First-principles data

We ran r²SCAN-L on germanium on the aluminum site in ordered Fe3Ga0.5Al0.5 [#123] (site fraction 1/4) and found that its density of states N(E) averaged over approximately E_F ± 0.4 eV is 0.499 states/eV per atom, its spin polarisation near the Fermi level is -41.01 %, its total magnetic moment per cell is 55.84 μB and its largest local spin magnetic moment μ_spin is 2.432 μB.

When strontium on the yttrium site in ordered YSc0.5Al0.5N2 [#12] (site fraction 1/8) is calculated with r²SCAN (remark: doubtful), the substitutional energy is 3.82 eV.

When the (110) surface plane of MgAu2Bi intermetallic [#123] (12.1 Å thin film) is calculated with r²SCAN, the work function φ is 4.18 eV.

We ran r²SCAN on La substituting for Ba (12-fold site) in BaGe3 [I4/mmm] (1 in 8) and found that its substitutional energy is -0.54 eV.

When a sheet of SnGeBi4Se8 [Cm] (1 layer) is calculated with LDA, the formation energy is -0.25 eV per atom.

When the (100) surface plane of cerium titanium germanide CeTiGe [#139] (4.0 Å thin film) is calculated with r²SCAN, the density of states N(E) averaged over approximately E_F ± 0.2 eV is 0.869 states/eV per atom, the spin polarisation near the Fermi level is 58.84 % and the largest local spin magnetic moment μ_spin is 1.168 μB.

We ran PBEsol on the (101) surface plane of Co2Pt3Cu intermetallic [#123] (10.4 Å thin film) and found that its surface energy γ is 2.31 J m-2.

When the zirconium cobalt silicide Zr2Co12Si7 [#174] is calculated with r²SCAN (remark: doubtful: the cells may be in different spin or electronic states, so their differences needn't come from the stated change), the cell length a is 8.968 angstrom and the unit cell dimension c is 3.556 angstrom.

We ran r²SCAN-L on CaYAuAg [F-43m] (remark: doubtful: it includes the strain energy of another functional's geometry) and found that its formation energy is -0.54 eV per atom.

When the (10-10) surface plane of Ni3Au2CuSn6 intermetallic [#164] (7.0 Å thin film) is calculated with PBEsol, the density of states N(E) averaged over approximately E_F ± 0.2 eV is 0.559 states/eV per atom.

We ran HSE06 on bismuth on the sulfur site (next to 2 Co, 1 Cr and 1 Mg) in magnesium cobalt chromium sulfide MgCoCrS4 [#74] (site fraction 1/16) and found that its substitutional energy is 2.99 eV.

We ran HSE06 on a neutral yttrium monovacancy in yttrium cobalt antimonide YCoSb2 [#129] (32 atoms per supercell, pure elements as reference) (remark: doubtful: it includes the strain energy of another functional's geometry) and found that its E_form is 3.28 eV.

When Fe3Co2Ni3 intermetallic [#156] is calculated with SOGGA, the density of states N(E) averaged over approximately E_F ± 0.4 eV is 1.260 states/eV per atom, the spin polarisation near the Fermi level is -28.62 % and the largest local spin magnetic moment μ_spin is 2.354 μB.

We ran PBEsol on neutral antisite sulfur on the phosphorus sublattice in CoPS [#31] (24 atoms per supercell, pure elements as reference) (remark: doubtful) and found that its E_form is 0.69 eV.

When sulfur on the bromine site in BaH2O7Br2 [#15] (site fraction 1/4) is calculated with LDA (remark: doubtful), the calculated maximum gap around the Fermi energy is 2.363 eV.

We ran r²SCAN on the indium titanium fluoride InTiF5 [#44] (remark: doubtful: it includes the strain energy of another functional's geometry) and found that its formation energy is -3.13 eV per atom.

We ran r²SCAN on cobalt on the gallium site in D019 Fe3Ga (site fraction 1/6) and found that its density of states N(E) averaged over approximately E_F ± 0.4 eV is 0.705 states/eV per atom, its spin polarisation near the Fermi level is -55.12 %, its total magnetic moment per cell is 47.99 μB and its largest local spin magnetic moment μ_spin is 2.775 μB.

When PtAgBi6 intermetallic [#148] is calculated with PBEsol, the cell length a is 6.989 angstrom, the unit cell dimension c is 15.72 angstrom, the ρ is 11.66 g/cm³, the average distance from each atom to its closest neighbor is 2.786 angstrom and the minimum interatomic distance is 2.770 angstrom.

We ran TM on Ta2NbVW2Mo2 [#63] and found that its density of states N(E) averaged over approximately E_F ± 0.4 eV is 0.790 states/eV per atom.

We ran HSE06 on Ti6CoGa2 intermetallic [#189] and found that its density of states N(E) averaged over approximately E_F ± 0.4 eV is 0.812 states/eV per atom.

We ran r²SCAN on a neutral interstitial oxygen atom in cesium copper sulfide CsCu4S3 [#123] (simulation box of 32 atoms) and found that its max. displacement of host atoms is 0.245 angstrom.

We ran OFR2 on CdYCu intermetallic [#189] and found that its calculated electronic band gap is 0.00 eV.

We ran HSE06 on a neutral fluorine monovacancy (10-fold site) in strontium lead fluoride SrPb2F6 [#71] (simulation box of 36 atoms) and found that its average displacement of first-nearest-neighbor atoms away from the defect site is -0.047 angstrom and its max. displacement of host atoms is 0.271 angstrom.

We ran r²SCAN on neutral antisite ruthenium on the tungsten sublattice (next to 4 Pt, 4 Ru and 4 W) in W3Ru3Pt2 intermetallic [#47] (simulation box of 32 atoms) and found that its density of states N(E) averaged over approximately E_F ± 0.4 eV is 0.589 states/eV per atom.